First-principles data

1. hafnium ditelluride in P63mc, -1% equibiaxial strain in (0001): MS0 density of states within about 0.2 eV of the Fermi energy 0.272 states/eV per atom
2. GaNi in Cmcm: HSE06 density of states within about 0.2 eV of the Fermi energy 0.242 states/eV per atom, average v_F 9.855 10⁵ m/s
3. ordered Hf0.25Zr0.75C in Cm, fixed HfZr3B4 cell: optB88-vdW density of states within about 0.2 eV of the Fermi energy 0.168 states/eV per atom
4. BHf4N3 in Pm-3m: r2SCAN density of states within about 0.2 eV of the Fermi energy 0.259 states/eV per atom, Voigt–Reuss–Hill shear modulus 181.9 GPa, isotropic Young's modulus in the Voigt–Reuss–Hill (VRH) scheme 442.0 GPa, single-crystal elastic constant C11 535.9 GPa, single-crystal elastic constant C12 119.9 GPa, single-crystal elastic constant C44 166.3 GPa
5. Hf3N4Nb in I4/mmm: r2SCAN density of states within about 0.2 eV of the Fermi energy 0.368 states/eV per atom
6. hcp cadmium: LDA (remark: doubtful) density of states within about 0.2 eV of the Fermi energy 0.205 states/eV per atom, average v_F 14.03 10⁵ m/s
7. Al3CuNiRu in P3m1: HSE12s density of states within about 0.2 eV of the Fermi energy 0.404 states/eV per atom
8. Cu4InMg in F-43m: r2SCAN+SOC density of states within about 0.2 eV of the Fermi energy 0.429 states/eV per atom
9. LaAl2Si2 in P-3m1: vdW-DF-cx density of states within about 0.2 eV of the Fermi energy 0.387 states/eV per atom
10. CdCu2Zn4 in I4/mmm: PBEsol density of states within about 0.2 eV of the Fermi energy 0.290 states/eV per atom
11. RuYZn2 in I4/mmm: revTPSS density of states within about 0.2 eV of the Fermi energy 0.363 states/eV per atom, average v_F 6.202 10⁵ m/s
12. TiSiTa2C4 in P2/m: HSE06 density of states within about 0.2 eV of the Fermi energy 0.258 states/eV per atom